DFT results

We ran DFT (r2SCAN) on Hf$_3$IrAu$_2$Al$_3$ (P-62m) (pressure: 12 GPa) and found that its a is 6.542 Å, its unit-cell parameter c is 4.025 Å, its D$_{calc}$ is 13.38 g/cm^3 and its average nearest-neighbor distance is 2.597 Å.
When Sn3Si3C8 (R3m) (at 3 GPa) is calculated with DFT (r2SCAN), the a is 3.236 Å, the unit-cell parameter c is 55.65 Å, the D$_{calc}$ is 5.294 g/cm^3, the average nearest-neighbor distance is 1.889 Å, the shortest C–X distance (X in the first shell) is 1.580 Å and the first-shell C bond distance (max.) is 2.192 Å.